First-principles data

With r²SCAN+rVV10 shifted to the HSE06 gap, we obtain for C$_{11}$H$_{9}$F$_{2}$N$_{3}$O (space group P$\bar{1}$) a refractive index n (λ → ∞) of 1.72, an optical permittivity ε$_{opt}$ of 2.95, a refractive index at 589 nm of 1.75, a long-wavelength birefringence of 0.325, a birefringence value (Δn) at λ = 589 nm of 0.366 and an Abbe value of 26.
With r²SCAN shifted to the HSE06 gap, we obtain for Al$_{2}$AuCuO$_{4}$ (space group P$\bar{6}$m2) a refractive index n (λ → ∞) of 2.48, an optical permittivity ε$_{opt}$ of 6.15, a refractive index at 589 nm of 2.76, a long-wavelength birefringence of 0.436, a birefringence value (Δn) at λ = 589 nm of 0.712 and a photon energy at which the direct absorption coefficient reaches 1 μm⁻¹ of 2.83 eV.
Calculations on FeMg$_{4}$O$_{5}$ (space group P$\bar{1}$) with r²SCAN+U shifted to the HSE06 gap yield a refractive index n (λ → ∞) of 1.80, an optical permittivity ε$_{opt}$ of 3.23, a refractive index at 589 nm of 1.82, a long-wavelength birefringence of 0.026, a birefringence value (Δn) at λ = 589 nm of 0.032 and an Abbe value of 40.
With r²SCAN+U shifted to the HSE06 gap, we obtain for NiGa$_{2}$O$_{4}$ (nickel gallate) (space group R3m) a refractive index n (λ → ∞) of 1.95, an optical permittivity ε$_{opt}$ of 3.79, a refractive index at 589 nm of 1.99, a long-wavelength birefringence of 0.006, a birefringence value (Δn) at λ = 589 nm of 0.011 and an Abbe value of 30.
Calculations on F$_{4}$FeMg (space group Cmmm) with r²SCAN+U shifted to the HSE06 gap yield a refractive index n (λ → ∞) of 1.46, an optical permittivity ε$_{opt}$ of 2.14, a refractive index at 589 nm of 1.47, a long-wavelength birefringence of 0.018, a birefringence value (Δn) at λ = 589 nm of 0.019 and an Abbe value of 82.
With r²SCAN+U shifted to the HSE06 gap, we obtain for Ba5Co5O13Cl (space group C2/m) a refractive index n (λ → ∞) of 2.29, an optical permittivity ε$_{opt}$ of 5.25, a refractive index at 589 nm of 2.50, a long-wavelength birefringence of 0.160, a birefringence value (Δn) at λ = 589 nm of 0.181 and a photon energy at which the direct absorption coefficient reaches 1 μm⁻¹ of 1.96 eV.
With r²SCAN+rVV10 shifted to the HSE06 gap, we obtain for Br$_{2}$NpS$_{2}$ (space group C2/m) a refractive index n (λ → ∞) of 2.24, an optical permittivity ε$_{opt}$ of 5.02, a refractive index at 589 nm of 2.66, a long-wavelength birefringence of 0.200, a birefringence value (Δn) at λ = 589 nm of 0.645 and a photon energy at which the direct absorption coefficient reaches 1 μm⁻¹ of 2.11 eV.
With r²SCAN shifted to the HSE06 gap, we obtain for SrPdP6 (space group C2/m) a refractive index n (λ → ∞) of 3.60, an optical permittivity ε$_{opt}$ of 13.0, a refractive index at 589 nm of 3.20, a long-wavelength birefringence of 1.013, a birefringence value (Δn) at λ = 589 nm of 0.952 and a photon energy at which the direct absorption coefficient reaches 1 μm⁻¹ of 0.79 eV.
Calculations on CrLi$_{2}$O$_{4}$V (space group P2/m) with r²SCAN+U shifted to the HSE06 gap yield a refractive index n (λ → ∞) of 2.07, an optical permittivity ε$_{opt}$ of 4.29, a refractive index at 589 nm of 2.15, a long-wavelength birefringence of 0.281, a birefringence value (Δn) at λ = 589 nm of 0.394 and a photon energy at which the direct absorption coefficient reaches 1 μm⁻¹ of 3.05 eV.
With r²SCAN+rVV10 shifted to the HSE06 gap, we obtain for BaIn2Se2S2 (space group Cccm) a refractive index n (λ → ∞) of 2.34, an optical permittivity ε$_{opt}$ of 5.45, a refractive index at 589 nm of 2.47, a long-wavelength birefringence of 0.210, a birefringence value (Δn) at λ = 589 nm of 0.255 and an Abbe value of 12.
Calculations on KNiH$_{9}$C$_{2}$O$_{10}$ (space group P$\bar{1}$) with r²SCAN+U shifted to the HSE06 gap yield a refractive index n (λ → ∞) of 1.55, an optical permittivity ε$_{opt}$ of 2.41, a refractive index at 589 nm of 1.56, a long-wavelength birefringence of 0.143, a birefringence value (Δn) at λ = 589 nm of 0.149 and an Abbe value of 71.
With r²SCAN+rVV10 shifted to the HSE06 gap, we obtain for KNaTe$_{2}$Zn (space group C2/c) a refractive index n (λ → ∞) of 2.26, an optical permittivity ε$_{opt}$ of 5.10, a refractive index at 589 nm of 2.44, a long-wavelength birefringence of 0.130, a birefringence value (Δn) at λ = 589 nm of 0.135 and a photon energy at which the direct absorption coefficient reaches 1 μm⁻¹ of 2.82 eV.
Calculations on B$_{2}$Ba$_{4}$N$_{4}$O (space group Cmce) with r²SCAN shifted to the HSE06 gap yield a refractive index n (λ → ∞) of 2.04, an optical permittivity ε$_{opt}$ of 4.16, a refractive index at 589 nm of 2.10, a long-wavelength birefringence of 0.056, a birefringence value (Δn) at λ = 589 nm of 0.062 and an Abbe value of 23.
Calculations on NaGdOSe (space group I-4m2) with r²SCAN shifted to the HSE06 gap yield a refractive index n (λ → ∞) of 2.14, an optical permittivity ε$_{opt}$ of 4.57, a refractive index at 589 nm of 2.24, a long-wavelength birefringence of 0.015, a birefringence value (Δn) at λ = 589 nm of 0.038 and an Abbe value of 13.
Calculations on O$_{4}$PSn (space group P2$_{1}$/c) with r²SCAN shifted to the HSE06 gap yield a refractive index n (λ → ∞) of 1.78, an optical permittivity ε$_{opt}$ of 3.17, a refractive index at 589 nm of 1.81, a long-wavelength birefringence of 0.034, a birefringence value (Δn) at λ = 589 nm of 0.039 and an Abbe value of 37.
Calculations on Gd$_{2}$Si$_{2}$O$_{7}$ (gadolinium pyrosilicate) (space group C2/m) with r²SCAN shifted to the HSE06 gap yield a refractive index n (λ → ∞) of 1.74, an optical permittivity ε$_{opt}$ of 3.02, a refractive index at 589 nm of 1.76, a long-wavelength birefringence of 0.056, a birefringence value (Δn) at λ = 589 nm of 0.059 and an Abbe value of 62.